[r2SCAN+rVV10] bare Cu(111), RuO4 adsorbed on a full inhibitor layer of butanoic acid (bound by nPrCOOH → C4H7O2* + ½ H2; 6.1 per nm²), 1.48 nm² cell (remark: not checked against measurements; it binds more strongly between the inhibitors; the adsorbed precursor is ionized, so this holds only at about one per cell): molecular adsorption energy (negative if bound) = -0.77 eV